gas-phase dissociative ionization e⁻ + CoCp(PMe3) → CoCp + PMe3⁺ + 2 e⁻ by B2GP-PLYP-D3(BJ)//ωB97X-D3(BJ) (remark: not checked against measurements) -> thermodynamic threshold (T = 0 K) 9.83 eV
the gas-phase dissociative ionization e⁻ + YH(NEtMe)2 → Y(NEtMe)2⁺ (rearranged) + H + 2 e⁻ by r2SCAN-D4//ωB97X-D3(BJ) (remark: not checked against measurements) -> thermodynamic threshold (T = 0 K) 7.79 eV
gas-phase EI fragmentation ZrCl4(OH2) + e⁻ → [ZrCl3(OH2)]⁺ + Cl + 2e⁻ by CCSD(T)//ωB97X-D3(BJ) (remark: not checked against measurements) -> thermodynamic threshold (T = 0 K) 11.17 eV
gas-phase dissociative ionization e⁻ + ZrH(vinyl)3 → ZrH(vinyl)2 + C2H3⁺ + 2 e⁻ by ωB97M-V//ωB97X-D3(BJ) (remark: not checked against measurements) -> thermodynamic threshold (T = 0 K) 11.90 eV